First-principles data

low-density a-InGaZnO4 (ρ = 5.53 g/cm³), Zn atom (bonded to 4 O at 1.88 to 2.20 Å), defect-free, melt-quenched sample 2 by HSE06 on r²SCAN geometries (remark: such values missed their lab check; a learned potential made the glass) => C_Q(⁶⁷Zn) 29.2 MHz